Computed values

Calculations on Ge2SiN4 [R3m, #160] with PBEsol yield a mean electron mass of 0.37 electron masses.
With LAK, we obtain for Ta4InTe4Se4 [F-43m, #216] (remark: doubtful: the average over energy may be far from the value at the Fermi level itself, and can even change the other way) a density of states within about 0.4 eV of the Fermi level of 0.597 states/eV per atom.
With PBEsol, we obtain for marcasite-type RuSb2 [Pnnm, #58] (biaxial ε∥ = -0.75%, (100) plane) an energy relative to the unstrained cell of 1.804 meV/atom and a mean in-plane stress, positive in tension of -1.803 GPa.
With r2SCAN, we obtain for 3R-MoSSe a mean electron mass of 0.58 electron masses.